[SevenNet-0 (machine-learned potential)] PtFe2Ru (P4/mmm) (remark: not the ground state): stiffness matrix element C11 = 282.6 GPa, stiffness matrix element C12 = 310.3 GPa, stiffness matrix element C13 = 239.6 GPa, stiffness matrix element C33 = 311.2 GPa, stiffness matrix element C44 = 44.74 GPa
[MACE-MPA-0 (machine-learned potential)] ScNO4 (I41/amd): stiffness matrix element C11 = 94.08 GPa, stiffness matrix element C12 = 54.13 GPa, stiffness matrix element C13 = 97.02 GPa, stiffness matrix element C33 = 410.5 GPa, stiffness matrix element C44 = -9.23 GPa
[SevenNet-0 (machine-learned potential)] ZrCrCN (R3m) (remark: not the ground state): stiffness matrix element C11 = 260.8 GPa, stiffness matrix element C12 = 240.8 GPa, stiffness matrix element C13 = 111.7 GPa, stiffness matrix element C33 = 232.1 GPa, stiffness matrix element C44 = -9.54 GPa
[LDA+U] ZnF2 (Fm-3m) (remark: doubtful: the cell is unstable against strain in DFT): stiffness matrix element C11 = 335.6 GPa, stiffness matrix element C12 = 70.32 GPa, stiffness matrix element C44 = -0.73 GPa
[SevenNet-l3i5 (machine-learned potential)] Sn2Cu3Pd3 (R-3m): stiffness matrix element C11 = 148.3 GPa, stiffness matrix element C12 = 139.2 GPa, stiffness matrix element C13 = 84.90 GPa, stiffness matrix element C33 = 202.0 GPa, stiffness matrix element C44 = -7.70 GPa
[PET-OMat-S (machine-learned potential)] Al4C2Ge (R3m): stiffness matrix element C11 = 195.1 GPa, stiffness matrix element C12 = 71.98 GPa, stiffness matrix element C13 = 58.29 GPa, stiffness matrix element C33 = 101.8 GPa, stiffness matrix element C44 = -41.72 GPa
[DFT (PBE)] NbW3 (Pm-3m) (remark: doubtful: the cell is unstable against strain in DFT): stiffness matrix element C11 = -38.93 GPa, stiffness matrix element C12 = 395.9 GPa, stiffness matrix element C44 = -181.3 GPa
[rev-vdW-DF2] SrO (P4/nmm) (remark: doubtful: the cell is unstable against strain in DFT): stiffness matrix element C11 = -30.83 GPa, stiffness matrix element C12 = 253.2 GPa, stiffness matrix element C13 = -13.43 GPa, stiffness matrix element C33 = 73.50 GPa, stiffness matrix element C44 = 4.51 GPa
[MACE-MPA-0 (machine-learned potential)] HgCaSb (P-62m): stiffness matrix element C11 = 44.18 GPa, stiffness matrix element C12 = 41.02 GPa, stiffness matrix element C13 = 21.03 GPa, stiffness matrix element C33 = 48.26 GPa, stiffness matrix element C44 = 0.05 GPa
[PET-OMat-S (machine-learned potential)] In5Cu2 (I4/mmm): stiffness matrix element C11 = 66.94 GPa, stiffness matrix element C12 = 50.55 GPa, stiffness matrix element C13 = 29.03 GPa, stiffness matrix element C33 = 69.42 GPa, stiffness matrix element C44 = -29.08 GPa
[MACE-MPA-0 (machine-learned potential)] Pd2GeSi (P4/mmm) (remark: doubtful: it relaxed to a cell whose proportions differ from the given one's by over 8%): stiffness matrix element C11 = 125.9 GPa, stiffness matrix element C12 = 104.2 GPa, stiffness matrix element C13 = 76.46 GPa, stiffness matrix element C33 = 87.84 GPa, stiffness matrix element C44 = -27.95 GPa
[CHGNet 0.3.0 (machine-learned potential)] Ag2Se (Pn-3m): stiffness matrix element C11 = 41.90 GPa, stiffness matrix element C12 = 42.64 GPa, stiffness matrix element C44 = -0.28 GPa
[PET-MAD-S 1.6 (machine-learned potential)] LaGa6 (Pm-3m) (remark: doubtful: the cell is unstable against strain in DFT): stiffness matrix element C11 = 90.89 GPa, stiffness matrix element C12 = 20.38 GPa, stiffness matrix element C44 = -19.59 GPa
[MACE-MPA-0 (machine-learned potential)] In2Al3N2As3 (R3m): stiffness matrix element C11 = 45.72 GPa, stiffness matrix element C12 = 99.46 GPa, stiffness matrix element C13 = 62.85 GPa, stiffness matrix element C33 = 147.4 GPa, stiffness matrix element C44 = 20.45 GPa
[WC] SnO (Fm-3m): stiffness matrix element C11 = 149.5 GPa, stiffness matrix element C12 = 87.40 GPa, stiffness matrix element C13 = 97.83 GPa, stiffness matrix element C33 = 140.4 GPa, stiffness matrix element C44 = 42.72 GPa
[DFT (PBE)] Li8Se3O (Pm-3m) (remark: doubtful: the cell is unstable against strain in DFT): stiffness matrix element C11 = 83.91 GPa, stiffness matrix element C12 = 16.44 GPa, stiffness matrix element C44 = -54.92 GPa